Computed values

With DFT-r2SCAN, we obtain for vanadium-site cadmium in tetragonal V₂SiO₅ in I4₁/amd (substitution level 1/8) an a of 5.390 angstrom, a c of 12.46 angstrom, an average bond length at the dopant site (6 nearest neighbors) of 2.250 angstrom and a change in average atomic volume of 1.321 %.

Calculations on MnSn2 in I4/mcm with DFT-PBEsol yield an a of 6.496 angstrom, a c of 5.320 angstrom, a mass per unit volume of 8.650 g/cm³, a mean NN distance of 2.732 angstrom and a mean separation ⟨d⟩ between tin and its 15 closest neighbors of 3.177 angstrom. Experiment gives it a = 6.66 Å (tI12).

Calculations on tetragonal CaScSn₆ in P4/mmm with DFT-PBEsol yield an a of 4.633 angstrom and a c of 9.180 angstrom.

Calculations on gallium-site silicon in orthorhombic MnRh₆Ga in Pmmm (substitution level 1/4) with DFT-PBEsol yield an a of 3.760 angstrom, a b-axis length of 5.313 angstrom, a c of 5.315 angstrom, an average bond length at the dopant site (12 nearest neighbors) of 2.645 angstrom and a change in average atomic volume of -0.400 %.

Calculations on a (110) film of CdSnSb₂ (thickness: approx. 14 Å) with DFT-PBEsol yield an a of 7.929 angstrom, a b-axis length of 7.929 angstrom, a mean NN distance of 2.791 angstrom and a z_max − z_min of the atomic positions of 12.46 angstrom.

With DFT-r2SCAN, we obtain for gallium-site indium (site 1 of 2) in orthorhombic Zn₃Ga₂Ge₃N₈ in Cmm2 (substitution level 1/4) an a of 6.396 angstrom, a b-axis length of 6.408 angstrom, a c of 9.218 angstrom, an average bond length at the dopant site (4 nearest neighbors) of 2.135 angstrom and a change in average atomic volume of 2.133 %.

With DFT-r2SCAN, we obtain for rhombohedral PtNi₂Sn₄ in R3̄m an a of 4.159 angstrom, a c of 26.79 angstrom, a mass per unit volume of 9.774 g/cm³, a mean NN distance of 2.628 angstrom and a minimum distance between any two atoms of 2.577 angstrom.

Calculations on monoclinic TaMoN in Cm with DFT-r2SCAN yield an a of 5.080 angstrom, a b-axis length of 2.934 angstrom, a c of 5.366 angstrom, a mass per unit volume of 12.73 g/cm³, a mean NN distance of 2.154 angstrom and a conventional unit-cell parameter β of 108.3 deg.